Simulation summary

## the reaction cyclo[C(C(CH2)2)CHCHC(CH3)CHCH]* + O* → cyclo[C(C(CH2)2)CCHC(CH3)CHCH]* + OH* on Ru(10-15)
RPBE//rev-vdW-DF2 results
remark: not checked against measurements
reaction energy at infinite separation of the adsorbed species: 0.57 eV

## elementary step CHCHCHCHCHCHCHCH* + * → CHCHCHCHCHCHCCH* + H* on Cu(111)
rev-vdW-DF2 results
remark: not checked against measurements
reaction energy at infinite separation of the adsorbed species: 0.56 eV

## amorphous HfO2 with 6.7 OH per 100 Å² of surface, reaction O-H* + Hf(NMe2)4 → O-Hf(NMe2)3* + HNMe2 (Hf(NMe2)4 = tetrakis(dimethylamido)hafnium) at a full inhibitor layer of 3-hexyne (bound by hexyne + H* → C6H11*; 2.5 per nm²), supercell area of 1.19 nm²
HSE06-D3(BJ)//r2SCAN+rVV10 results
remark: not checked against measurements; a surface atom is drawn up, over an unknown barrier; one patch of a glass that a learned potential made
E(adsorbed products) − E(separated reactants): 0.05 eV
ΔE, separated reactants → separated products: 0.39 eV

## the reaction CHOH* → HCO* + H* on Ir(211)
r2SCAN+rVV10//rev-vdW-DF2 results
remark: not checked against measurements
reaction energy at infinite separation of the adsorbed species: -0.68 eV

## Br loss from SiBrI2* to give SiI2* and Br* on Si-terminated C49-TiSi2(021) (a axis shortest, b axis longest)
RPBE//rev-vdW-DF2 results
remark: not checked against measurements; the surface itself rearranges; an adsorbate has partly split
reaction energy at infinite separation of the adsorbed species: -0.69 eV

## the reaction NH3* → NH2* + H* on Mo(110) precovered with 1.1 PhEt per nm², 1.75 nm² cell, PhEt: ethylbenzene
optB88-vdW//rev-vdW-DF2 results
remark: not checked against measurements
reaction energy at infinite separation of the adsorbed species: -0.85 eV

## otherwise clean Si(001)-2×1, with one P atom in the nearest like top site that isn't bonded to the site, reaction PH2* → PH* + H* (decomposition of an adsorbed fragment; the group's H moves to a surface Si atom that is two bonds from its site, and its P atom bonds to a surface Si atom that is bonded to its site) at the two atoms of one dimer (Si-PH2 and Si-H), 2.36 nm² cell
RPBE//r2SCAN+rVV10 results
remark: not checked against measurements; a bare dimer is flat rather than buckled in some state
reaction energy into the product at the optimal site identified: -0.45 eV

## Si0.5Ge0.5(100)-(2×1), with one Cl on each dimer atom, etch step (*Si)SiCl3 + Cl(g) → *Si• + SiCl4(g) (Cl• breaking the last Si-Si back bond; once the site has reacted with 2 Cl2), 1.22 nm² cell
HSE06-D3(BJ)//r2SCAN+rVV10 results
remark: not checked against measurements; includes the strain of a crowded layer; one random arrangement of the alloy; other bonds change too; without the halogen atom's spin-orbit coupling
E_rxn, isolated reactants to isolated products: -3.97 eV
final-state energy before desorption, relative to the separated reactants: -4.37 eV

## elementary step AlH2* + * → AlH* + H* on Pt(111)
RPBE//rev-vdW-DF2 results
remark: this method puts whole depositions too far uphill; a bond is so stretched that an adsorbate may be little more than its pieces
reaction energy at infinite separation of the adsorbed species: -0.61 eV

## (2×1)-reconstructed Si(100) carrying one H on every dimer atom, etch step (*Si)SiF3 + F2(g) → *SiF + SiF4(g) (F2 breaking the last Si-Si back bond; once the site has reacted with 2 HF), cell area 1.18 nm²
HSE06-D3(BJ)//r2SCAN+rVV10 results
remark: not checked against measurements
E_rxn, isolated reactants to isolated products: -7.81 eV

## the reaction SiCl2CH3* → CH3* + SiCl2* on Co(0001)
optB88-vdW//rev-vdW-DF2 results
remark: not checked against measurements
reaction energy at infinite separation of the adsorbed species: 0.28 eV

## β-Si3N4(0001) with 6.0 NH2 and 6.0 NH per nm², reaction N-H* + Si(nPr)Cl3 → N-Si(nPr)Cl2* + HCl (first ligand exchange), 1.50 nm² cell
r2SCAN+rVV10 results
remark: not checked against measurements; other bonds change too
energy of reaction between isolated reactants and isolated products: -0.16 eV
product-complex energy relative to the separated reactants (products adsorbed, not yet desorbed): -1.21 eV
product desorption energy: 1.05 eV

## reaction Si2* → 2 Si* on Co/Si-terminated CoSi(100)
rev-vdW-DF2 results
remark: not checked against measurements
reaction energy at infinite separation of the adsorbed species: 0.31 eV

## the reaction NiCp(NO)* → Ni(cyclo[CCHCHCHCH])(NO)* + H* on Al/Ni-terminated NiAl(110)
rev-vdW-DF2 results
remark: this method puts whole depositions too far uphill
reaction energy at infinite separation of the adsorbed species: 0.67 eV

## elementary step SiF3CH3* → SiF2CH3* + F* on the Si-terminated (011) surface of PtSi (axes b < a < c)
RPBE//rev-vdW-DF2 results
remark: not checked against measurements
reaction energy at infinite separation of the adsorbed species: -0.87 eV

## Cu2O(100) surface bearing 5.6 bridging OH groups per nm², representing the native oxide of copper, reaction Ru(cymene)(chd) → Ru(cymene)* + chd (with one of the surface's OH pulled off it and onto the Ru in the product's settled form; Ru(cymene)(chd) = (1,3-cyclohexadiene)(p-cymene)ruthenium), supercell area of 1.43 nm²
HSE06-D3(BJ)//r2SCAN+rVV10 results
remark: not checked against measurements; its electronic state is in doubt
ΔE, separated reactants → separated products: 1.16 eV
by-product desorption energy: 0.88 eV

## elementary step cyclo[CCCH2CHCCHCHCH2]* + O* -> cyclo[CCCH2CHCCCHCH2]* + OH* on the Rh(211) surface
optB88-vdW//rev-vdW-DF2 results
remark: not checked against measurements
reaction energy at infinite separation of the adsorbed species: -0.43 eV

## hydroxylated (0001) surface of α-quartz SiO2 with 9.7 geminal Si-OH groups per nm², etch step (*O)SiCl3 + HCl(g) + H2O(g) → *OH + H2O(g) + SiCl4(g) (HCl breaking the last Si-O back bond, with H2O as the proton's relay; once the site has reacted with 1 HCl), in-plane cell area of 1.44 nm²
RPBE//r2SCAN+rVV10 results
remark: not checked against measurements
E(separated products) − E(separated reactants): -1.29 eV
adsorbed product complex energy with respect to the isolated reactants: -0.32 eV
energy change on desorption of both gaseous product molecules: -0.97 eV

## clean (100) surface of TiN, reaction SiMe2(nBu)(NMe2) → SiMe2(nBu)* + NMe2* (SiMe2(nBu)(NMe2) = butyl(dimethylamino)dimethylsilane), supercell area of 1.16 nm²
RPBE//r2SCAN+rVV10 results
remark: not checked against measurements
ΔE_rxn (separated reactants → adsorbed products, surface annealed): 1.91 eV

## surface reaction MoO(H2O)(NH)(ads) → MoO(NH)(ads) + H2O(ads) on Mo/N-terminated β-Mo2N(001)
optB88-vdW//rev-vdW-DF2 results
remark: this method puts whole depositions too far uphill
reaction energy at infinite separation of the adsorbed species: -0.06 eV

## reaction SiF* → F* + Si* on Mo/Si-terminated tetragonal MoSi2(110)
rev-vdW-DF2 results
remark: not checked against measurements
reaction energy at infinite separation of the adsorbed species: 0.13 eV

## CNH2* dissociation into NH2* and C* on the Hf/N-terminated HfN(100) surface
RPBE//rev-vdW-DF2 results
remark: not checked against measurements; the program warned about an electronic state
reaction energy at infinite separation of the adsorbed species: -0.93 eV

## elementary step Ta(CH3O)5(ads) + H(ads) → Ta(CH3O)4(ads) + CH3OH(ads) on the Si-terminated (10-12) surface of TaSi2
r2SCAN+rVV10//rev-vdW-DF2 results
remark: this method puts whole depositions too far uphill
reaction energy at infinite separation of the adsorbed species: 0.50 eV

## surface decomposition of CH3CH2CH3* to CH3CH2CH2* + H* on the Si termination of NbSi2(10-12)
rev-vdW-DF2 results
remark: not checked against measurements
reaction energy at infinite separation of the adsorbed species: -0.40 eV

## the reaction Al(CH3)2BrCl* → Al(CH3)2Cl* + Br* on Al-terminated γ-TiAl(110)
rev-vdW-DF2 results
remark: this method puts whole depositions too far uphill
reaction energy at infinite separation of the adsorbed species: -0.11 eV

## hydrogen-passivated germanium (110) surface, reaction SiH2(g) + H* → SiH3* (insertion in a surface bond) at a surface Ge atom, surface supercell of 1.36 nm²
HSE06-D3(BJ)//r2SCAN+rVV10 results
remark: not checked against measurements; a structure isn't fully relaxed
product energy referenced to the separated reactants: -3.09 eV

## the reaction CH3CCHCCH* → CH3CCHC* + CH* on Ni/Si-terminated NiSi(111)
optB88-vdW//rev-vdW-DF2 results
remark: not checked against measurements
reaction energy at infinite separation of the adsorbed species: 0.30 eV

## the reaction SiClI2* → SiI2* + Cl* on Si-terminated CoSi2(111)
r2SCAN+rVV10//rev-vdW-DF2 results
remark: not checked against measurements
reaction energy at infinite separation of the adsorbed species: -0.19 eV

## splitting of Ta((CH3)3CNH)(NH2) into Ta(NH2) and (CH3)3CNH (all species adsorbed) on nitrogen-terminated epsilon-TaN(10-11)
r2SCAN+rVV10//rev-vdW-DF2 results
remark: this method puts whole depositions too far uphill
reaction energy at infinite separation of the adsorbed species: 0.02 eV

## the reaction NO* → N* + O* on Al-terminated RuAl(100)
r2SCAN+rVV10//rev-vdW-DF2 results
remark: not checked against measurements
reaction energy at infinite separation of the adsorbed species: -1.76 eV

## reaction RhCl(PF3)2* + AlI2* → Rh(PF3)2* + AlClI2* on the Al/Rh-terminated RhAl(110) surface
r2SCAN+rVV10//rev-vdW-DF2 results
remark: this method puts whole depositions too far uphill; a pose with a barely broken bond is lower
reaction energy at infinite separation of the adsorbed species: -0.87 eV

## the reaction AlH2(dmap)* → AlH2* + dmap* on Al-terminated θ-CuAl2(001), dmap: 1-dimethylamino-2-propoxide
rev-vdW-DF2 results
remark: this method puts whole depositions too far uphill
reaction energy at infinite separation of the adsorbed species: 0.28 eV